DFT results

| Crystal | Symmetry | System | Functional | Result |
|---|---|---|---|---|
| PbZnS2 | Pmn2_1 | - | r2SCAN | min. optical phonon freq. at Γ (imag. as negative) 30.34 cm^-1 |
| Mg5ScPd3Zn3 | Imm2 | - | r2SCAN | min. optical phonon freq. at Γ (imag. as negative) 24.19 cm^-1 |
| Hg3NI3 | Pm | - | r2SCAN | min. optical phonon freq. at Γ (imag. as negative) 14.91 cm^-1 |
| Cs6B2AsP3 | P1 | - | PBEsol | min. optical phonon freq. at Γ (imag. as negative) 34.60 cm^-1; mean electronic dielectric constant ε∞ 4.877; mean long-wavelength refractive index 2.208 |
| CdNiC2O6 | R-3 | +1% biaxial strain in the (0001) plane | r2SCAN | min. optical phonon freq. at Γ (imag. as negative) 138.7 cm^-1 |
| In8As7Sb | P-4m2 | - | r2SCAN | min. optical phonon freq. at Γ (imag. as negative) 47.08 cm^-1; mean phonon thermal conductivity κph at a temperature of 300 K 15.58 W/mK; lattice thermal conductivity perpendicular to the c axis at 300 K 15.51 W/mK; c-axis κ_lat at 300 K 15.72 W/mK; isotropic average of the lattice thermal conductivity tensor at 300 K in the absence of isotopic disorder 15.61 W/mK |
| RhSn2 | Fm-3m | -2% biaxial strain in the (001) plane | PBEsol | min. optical phonon freq. at Γ (imag. as negative) 134.7 cm^-1 |
| ZnGaAlSeS2Te | P1 | - | HISS | min. optical phonon freq. at Γ (imag. as negative) 79.02 cm^-1 |
| CdPtSn2O6 | Cmmm | +0.75% uniaxial strain along [001] | MACE-MPA-0 (machine-learned potential) | min. optical phonon freq. at Γ (imag. as negative) 54.78 cm^-1 |
| NaNiO2 | P21/c | +1.5% shear strain between [100] and [010] | r2SCAN | min. optical phonon freq. at Γ (imag. as negative) 145.4 cm^-1 |
| Cs3AuBr2 | I4/mmm | on the lattice of Cs3AuI2 | PBEsol+D3 | min. optical phonon freq. at Γ (imag. as negative) 25.86 cm^-1 |
| NaLi2YP2 | P-3m1 | - | PBEsol | min. optical phonon freq. at Γ (imag. as negative) 139.9 cm^-1 |
| LaH2I | P-3m1 | +5.4% shear strain between [11-20] and [0001] | rVV10 | min. optical phonon freq. at Γ (imag. as negative) 31.81 cm^-1 |
| HfGe3S2Se6 | Pm | - | r2SCAN+D3(BJ) | min. optical phonon freq. at Γ (imag. as negative) 20.02 cm^-1 |
| AlBP2 | R3m | -1% uniaxial strain along [0001] | PBEsol | min. optical phonon freq. at Γ (imag. as negative) 126.2 cm^-1; mean phonon thermal conductivity κph at a temperature of 300 K 60.42 W/mK; lattice thermal conductivity perpendicular to the c axis at 300 K 61.66 W/mK; c-axis κ_lat at 300 K 57.96 W/mK; isotropic average of the lattice thermal conductivity tensor at 300 K in the absence of isotopic disorder 61.24 W/mK |
| delta-GaSe | P63mc | - | PET-OMat-S+D3(BJ) (machine-learned potential) | min. optical phonon freq. at Γ (imag. as negative) 12.59 cm^-1 |
| AgInSiTe4 | I-4 | - | r2SCAN | min. optical phonon freq. at Γ (imag. as negative) 42.17 cm^-1; lattice thermal conductivity perpendicular to the c axis at 300 K 2.187 W/mK |
| Ni5SiAs | P4/mmm | +1% uniaxial strain along [001], other dimensions held | HSE06 | min. optical phonon freq. at Γ (imag. as negative) 139.4 cm^-1 |
| AgAlO2 | P63/mmc | +1.5% uniaxial strain along [1-100] | r2SCAN | min. optical phonon freq. at Γ (imag. as negative) 47.53 cm^-1; mean phonon thermal conductivity κph at a temperature of 300 K 39.70 W/mK; lattice thermal conductivity perpendicular to the c axis at 300 K 42.03 W/mK; c-axis κ_lat at 300 K 35.04 W/mK; isotropic average of the lattice thermal conductivity tensor at 300 K in the absence of isotopic disorder 40.22 W/mK |
| BaAs2 | P2_1/m | - | HSE06 | min. optical phonon freq. at Γ (imag. as negative) 62.34 cm^-1 |
| Sc4AuAg3 | P4/mmm | - | PET-OMat-S (machine-learned potential) | min. optical phonon freq. at Γ (imag. as negative) 49.18 cm^-1 |
| Ba2CuO3 | Immm | +1% uniaxial strain along [001], other dimensions held | PET-MAD-S 1.6 (machine-learned potential) | min. optical phonon freq. at Γ (imag. as negative) 91.59 cm^-1 |
| FePt2Sb | I4/mmm | - | SevenNet-l3i5 (machine-learned potential) | min. optical phonon freq. at Γ (imag. as negative) 67.48 cm^-1 |
| Al4GeHfO10 | Amm2 | at 2.5 GPa | r2SCAN | min. optical phonon freq. at Γ (imag. as negative) 123.9 cm^-1 |